Relaxed structures from a DFT study of B on Si's site next to Pt on Si's site in Si (Fd-3m)

They can include metastable forms and reference structures, such as a clean host or a free molecule. Learned potentials proposed many of the starting structures, and made any amorphous part.

A periodic cell (BPtSi214, net moment 1 μB), relaxed in HSE06:
216
Lattice="16.3327 0 0 0 0 16.3327 0 -16.3327 0" pbc="T T T"
Si 0.678 -15.654 0.676
Si 6.114 -15.658 0.674
Si 11.569 -15.652 0.683
Si 3.398 -12.937 0.677
Si 8.846 -12.932 0.681
Si 14.292 -12.93 0.683
Si 0.679 -10.211 0.677
Si 6.124 -10.21 0.677
Si 11.572 -10.207 0.681
Si 3.402 -7.488 0.673
Si 8.85 -7.485 0.677
Si 14.297 -7.475 0.674
Si 0.681 -4.761 0.674
Si 6.127 -4.763 0.672
Si 11.576 -4.758 0.677
Si 3.401 -2.042 0.674
Si 8.85 -2.04 0.677
Si 14.294 -2.039 0.676
Si 4.758 -14.296 2.043
Si 10.208 -14.292 2.046
Si 15.653 -14.295 2.043
Si 2.038 -11.581 2.046
Si 7.485 -11.571 2.042
Si 12.931 -11.568 2.046
Si 4.763 -8.85 2.038
Si 10.21 -8.846 2.042
Si 15.653 -8.844 2.044
Si 2.041 -6.127 2.034
Si 7.489 -6.124 2.038
Si 12.935 -6.119 2.043
Si 4.766 -3.402 2.034
Si 10.221 -3.398 2.046
Si 15.654 -3.4 2.038
Si 2.039 -0.682 2.038
Si 7.483 -0.681 2.044
Si 12.934 -0.681 2.043
Si 3.396 -15.66 3.409
Si 8.853 -15.657 3.413
Si 14.292 -15.652 3.406
Si 0.678 -12.949 3.421
Si 6.125 -12.936 3.402
Si 11.572 -12.933 3.41
Si 3.402 -10.215 3.4
Si 8.85 -10.21 3.403
Si 14.297 -10.214 3.413
Si 0.685 -7.479 3.409
Si 6.129 -7.49 3.398
Si 11.575 -7.485 3.402
Si 3.41 -4.77 3.391
Si 8.855 -4.763 3.4
Si 14.299 -4.757 3.409
Si 0.682 -2.043 3.402
Si 6.118 -2.045 3.409
Si 11.589 -2.039 3.421
Si 2.039 -14.321 4.794
Si 7.484 -14.296 4.769
Si 12.934 -14.295 4.774
Si 4.762 -11.578 4.765
Si 10.209 -11.57 4.768
Si 15.65 -11.589 4.783
Si 2.041 -8.854 4.761
Si 7.489 -8.85 4.764
Si 12.935 -8.845 4.769
Si 4.768 -6.129 4.759
Si 10.217 -6.123 4.765
Si 15.656 -6.11 4.778
Si 2.05 -3.41 4.751
Si 7.493 -3.402 4.761
Si 12.96 -3.4 4.794
Si 4.749 -0.684 4.778
Si 10.228 -0.678 4.783
Si 15.654 -0.682 4.766
Si 6.118 -15.66 6.131
Si 3.397 -12.938 6.13
Si 8.85 -12.937 6.129
Si 0.681 -10.213 6.126
Si 6.127 -10.215 6.125
Si 11.576 -10.211 6.129
Si 3.41 -7.497 6.117
Si 8.855 -7.488 6.125
Si 14.299 -7.479 6.131
Si 6.136 -4.77 6.117
Si 11.578 -4.758 6.13
Si 0.704 -4.744 6.144
Si 3.383 -2.065 6.144
Si 8.853 -2.042 6.126
Si 0.663 -15.692 6.174
Si 11.602 -15.659 6.156
Si 14.299 -12.962 6.157
Si 14.332 -2.024 6.174
Si 4.734 -14.321 7.488
Si 10.217 -14.295 7.491
Si 15.638 -14.341 7.546
Si 2.037 -11.575 7.49
Si 7.481 -11.581 7.489
Si 12.934 -11.577 7.491
Si 4.766 -8.854 7.486
Si 10.22 -8.841 7.489
Si 15.654 -8.849 7.488
Si 2.05 -6.137 7.477
Si 7.493 -6.127 7.486
Si 12.96 -6.094 7.488
Si 4.776 -3.411 7.478
Si 10.215 -3.398 7.49
Si 7.489 -0.682 7.488
Si 12.981 -0.666 7.546
Si 15.771 -3.328 7.561
Si 1.967 -0.798 7.56
Si 8.851 -15.654 8.849
Si 0.68 -12.942 8.847
Si 6.106 -12.949 8.849
Si 3.401 -10.213 8.846
Si 8.85 -10.211 8.848
Si 14.294 -10.212 8.849
Si 0.682 -7.485 8.845
Si 6.118 -7.479 8.842
Si 11.589 -7.467 8.849
Si 8.853 -4.761 8.846
Si 3.384 -4.745 8.824
Si 6.125 -2.043 8.845
Si 11.581 -2.04 8.847
Si 3.354 -15.692 8.864
Si 11.586 -12.947 8.853
Si 14.332 -4.714 8.864
Si 14.414 -15.775 8.994
Pt 0.44 -1.8 9.087
Si 1.967 -3.328 10.088
Si 1.981 -14.341 10.222
Si 7.484 -14.295 10.207
Si 12.958 -14.318 10.208
Si 4.744 -11.589 10.209
Si 10.216 -11.577 10.209
Si 15.651 -11.578 10.209
Si 2.039 -8.849 10.206
Si 7.483 -8.844 10.207
Si 12.934 -8.845 10.207
Si 4.749 -6.11 10.204
Si 10.228 -6.105 10.209
Si 15.654 -6.121 10.206
Si 7.489 -3.4 10.206
Si 12.981 -3.342 10.222
Si 4.761 -0.682 10.206
Si 10.217 -0.679 10.209
B 15.527 -0.555 10.331
Si 0.533 -15.776 11.445
Si 14.415 -1.894 11.445
Si 0.664 -4.714 11.528
Si 3.353 -2.025 11.528
Si 6.121 -15.652 11.568
Si 11.575 -15.648 11.573
Si 3.37 -12.963 11.561
Si 8.844 -12.93 11.568
Si 14.287 -12.936 11.573
Si 0.678 -10.212 11.566
Si 6.114 -10.214 11.563
Si 11.569 -10.205 11.568
Si 3.396 -7.479 11.561
Si 8.853 -7.475 11.563
Si 14.292 -7.482 11.568
Si 6.118 -4.757 11.561
Si 11.602 -4.731 11.561
Si 8.851 -2.039 11.566
Si 4.753 -14.295 12.925
Si 10.205 -14.29 12.93
Si 15.652 -14.319 12.901
Si 2.036 -11.577 12.925
Si 7.48 -11.568 12.928
Si 12.93 -11.566 12.93
Si 4.758 -8.845 12.925
Si 10.208 -8.841 12.928
Si 15.653 -8.845 12.926
Si 2.039 -6.094 12.899
Si 7.484 -6.119 12.924
Si 12.934 -6.114 12.925
Si 4.733 -3.4 12.899
Si 10.217 -3.397 12.925
Si 15.638 -3.342 12.879
Si 1.981 -0.666 12.879
Si 7.484 -0.681 12.926
Si 12.958 -0.679 12.901
Si 3.37 -15.659 14.258
Si 8.844 -15.652 14.291
Si 14.287 -15.648 14.284
Si 0.674 -12.947 14.273
Si 6.117 -12.933 14.288
Si 11.568 -12.929 14.292
Si 3.398 -10.211 14.284
Si 8.846 -10.207 14.288
Si 14.292 -10.205 14.291
Si 0.678 -7.467 14.271
Si 6.125 -7.486 14.284
Si 11.572 -7.478 14.288
Si 3.397 -4.758 14.282
Si 8.85 -4.758 14.284
Si 14.299 -4.731 14.258
Si 0.68 -2.04 14.278
Si 6.106 -2.039 14.271
Si 11.587 -2.035 14.273
Si 2.036 -14.295 15.643
Si 15.651 -11.577 15.643
Si 2.038 -8.841 15.639
Si 7.485 -8.846 15.65
Si 4.762 -6.123 15.643
Si 15.65 -6.105 15.631
Si 2.037 -3.398 15.645
Si 7.481 -3.398 15.639
Si 12.934 -3.397 15.643
Si 4.744 -0.678 15.631
Si 10.216 -0.679 15.643
Si 15.651 -0.679 15.643
Si 7.48 -14.292 15.652
Si 12.93 -14.29 15.654
Si 4.759 -11.57 15.651
Si 10.207 -11.568 15.653
Si 12.931 -8.841 15.652
Si 10.209 -6.12 15.651
